Computed values

Within HSE06 ΔSCF on r2SCAN geometries, an O atom (neighbours Ga at 1.87 Å (which has 5 O), Ga at 1.88 Å (4 O), Ga at 1.94 Å (5 O); 2.79 Å from the defect) at an O vacancy holding one H (charge +1; as H on metal; the missing O was bonded to 3 Ga; nearest metals Ga at 1.8 Å, Ga at 2.0 Å, Ga at 2.3 Å, Ga at 3.1 Å and Ga at 3.2 Å) in am-Ga₂O₃ (remark: not checked against measurements; a learned potential made the glass; without the cell's charged background, about 0.2 eV higher per unit of positive charge) is found to have a core-level O 1s binding-energy shift (relative to its element's mean in the defect-free film) of 0.54 eV. Within rev-vdW-DF2//r2SCAN+rVV10, H2O adsorbed on a full inhibitor layer of 2,2,6,6-tetramethyl-3,5-heptanedione (enol) (bound by Hthd + OH* → C11H19O2* + H2O; 1.4 per nm²) on amorphous SiO2 with 4.1 OH per nm² (1.45 nm² cell) (remark: r2SCAN+rVV10 missed its lab check on layers' densities and losses; one patch of a glass that a learned potential made; the reference surface relaxed to a lower form; the slab has a lower form) is found to have a molecular adsorption energy (negative if bound) of -0.40 eV. Within r2SCAN+rVV10//rev-vdW-DF2, the step in which adsorbed TiI₄ and adsorbed AlH₂ react to give adsorbed AlH₂I and adsorbed TiI₃ on Al-terminated Al₃Ti(110) (remark: the same calculation in rev-vdW-DF2 missed its lab check; may include the slab's own magnetism) is found to have an activation barrier from the separately adsorbed reactants of 0.25 eV. Within harmonic transition-state theory on rev-vdW-DF2, cleavage of hydrogen from surface-bound CH₃CH₂CH₂CH, with CH₃CH₂CH₂C and H both staying adsorbed, on RuAl(100) terminated by aluminum (remark: this method missed its lab check on barriers) is found to have a log10 of the forward rate constant in s⁻¹ (200 °C) of -1.0, a log10 of the forward rate constant in s⁻¹ (300 °C) of 1.4, a log10 of the forward rate constant in s⁻¹ (400 °C) of 3.2 and a log10 of the backward rate constant in s⁻¹ (300 °C, per site at unit coverages) of 6.7.